According to BLYP, Mg3Sb2O8 (R-3m, rhombohedral) has a mean electronic dielectric constant ε_∞ of 3.605, a directionally averaged long-wavelength refractive index of 1.899 and an optical birefringence (extraordinary minus ordinary) of 0.081.

At the r2SCAN meta-GGA level, Sr4Ir4CdInSi2 (I4mm) shows a mean atomic volume of 24 Å³ per atom.

According to r2SCAN meta-GGA, SrNi2F6 (P-31m) has a mean atomic volume of 14 Å³ per atom.

At the PET-MAD-S 1.6 (machine-learned potential) level, Cs2ThAu2Te4 (C2/m, monoclinic) shows a VRH shear modulus G of 8.29 GPa, an E_VRH of 21.59 GPa, a ν_VRH of 0.302, a polycrystalline P-wave velocity of 2.107 km/s, a v_t (polycrystal) of 1.122 km/s and a Debye temperature derived from elastic moduli of 109.8 K.

At the BEEF-vdW level, LiAgAl2Te2Se2 (C2, monoclinic) shows a mean atomic volume of 28 Å³ per atom.

According to DFT (PBEsol), CaCo2BP (I4mm) has an E_form of -0.7 eV/atom.

According to DFT (PBEsol), YWN3 (Pm) has a bulk modulus B of 139 GPa.

At the HSE06 hybrid DFT level, Mg3ZnO4 (I-42m, tetragonal) shows a computed electronic band gap of 4.5 eV.

At the r2SCAN meta-GGA level, InAl3N3As (P3m1) shows an E_form of -0.7 eV/atom.

According to HSE06 hybrid DFT, Ti2In (Cmcm) has an E_form of -0.2 eV/atom.

At the r2SCAN meta-GGA level, Ag4Zn2SnGeS8 (P1, triclinic) shows a hole effective mass m_h* harmonically averaged over directions of 0.474 m0, a max. Γ phonon freq. (computed cell) of 375.2 cm⁻¹ and an energy relative to the composition-weighted average of Ag2ZnSnS4 and Ag2ZnGeS4 in their Pc forms of 2.232 meV atom⁻¹.

At the WC level, Hf2N2S (I4/mmm, tetragonal) shows an E_form of -1.8 eV/atom.

At the HSE06+D3 level, YHSe2 (P21/m, monoclinic) shows a mean atomic volume of 25 Å³ per atom.

At the DFT (PBEsol) level, RuPt2CuAl2 (P-4m2, tetragonal) shows an E_form of -0.2 eV/atom.

At the DFT-LDA level, MoPbO2 (C2/m) shows a net magnetic moment μ of 0.0 μ_B/atom.

According to r2SCAN+D3(BJ), PH4Br (P4/nmm, tetragonal) has a mean atomic volume of 13 Å³ per atom.

According to r2SCAN meta-GGA, ZrRh2Cu (P4/mmm) has a phonon resistivity ρ_ph perpendicular to c at T = 300 K of 17.39 μΩ-cm, a c-axis electron-phonon resistivity at 300 K of 25.64 μΩ-cm, a total EPC strength λ of 0.299 and a mean free path l_e of conduction electrons at 300 K of 7.554 nm.

According to r2SCAN+SOC, Al4NAs2P (R3m, rhombohedral) (remark: doubtful: the gap is so narrow that the bands may be crossed or inverted) has a computed electronic band gap of 0.1 eV.

According to DFT (PBEsol), AlGa3Te6 (P1, triclinic) has a VRH shear modulus G of 17.26 GPa, an E_VRH of 42.73 GPa, a max. Γ phonon freq. (computed cell) of 329.1 cm⁻¹, an energy relative to the composition-weighted average of Al2Te3 and Ga2Te3 in their Imm2 forms of 1.276 meV atom⁻¹, a ν_VRH of 0.238 and a polycrystalline P-wave velocity of 3.049 km/s.

At the DFT (PBEsol) level, Al3InSi2O10 (Pnn2, orthorhombic) shows an E_form of -2.7 eV/atom.

According to r2SCAN meta-GGA, Cu2TiSe3 (C2/m, monoclinic) has a calculated density of 5.832 g/cc, an average nearest-neighbor distance of 2.403 Å, a lattice parameter along the a axis of 18.72 Å, a b-axis lattice constant of 3.759 Å, a c lattice constant of 6.691 Å and a lattice parameter β (conventional cell) of 95.11 °.

At the SCAN level, PtCd2 (Fm-3m, cubic) shows an E_form of -0.3 eV/atom.

At the DFT (PBEsol) level, Y2Cu2Sn (Cmmm, orthorhombic) (remark: without LO-TO splitting) shows a highest phonon wavenumber at q = 0 (without LO–TO splitting) of 203 cm⁻¹.

According to HSE06 hybrid DFT, Rb2ZnF4 (I4/mmm, tetragonal) (in the Rb2CdF4 lattice) has a computed electronic band gap of 6.3 eV.

According to WC, AgCuIn4 (P4/mmm, tetragonal) has an average DOS within approximately ±0.2 eV of the Fermi level of 0.356 states/eV per atom.

At the DFT (PBEsol) level, Zr5Pt3 (P-4m2, tetragonal) shows an E_form of -0.8 eV/atom.

According to PET-OMat-S (machine-learned potential), BaSrMg2Zn4Ge4 (C2/m, monoclinic) has a mean atomic volume of 22 Å³ per atom.

According to Stillinger-Weber (force field), Cd3Zn2S3Se2 (R3m, rhombohedral) has a second-order elastic constant C44 of 35.23 GPa, a ν_VRH of 0.257, a polycrystalline P-wave velocity of 4.862 km/s, a v_t (polycrystal) of 2.780 km/s and a Debye temperature derived from elastic moduli of 318.7 K.

At the HSEsol level, LaCu2P2 (I4/mmm) shows a computed electronic band gap of 0.0 eV.

At the DFT-LDA level, Al2BPAs2 (P3m1, trigonal) shows an electron effective mass m* of 0.19 m0.

At the r2SCAN+D3(BJ) level, Ta3NbTe8 (R-3m, rhombohedral) shows an E_form of -0.4 eV/atom.

According to HSE06 hybrid DFT, CuIr3 (Cmmm, orthorhombic) has an E_form of 0.2 eV/atom.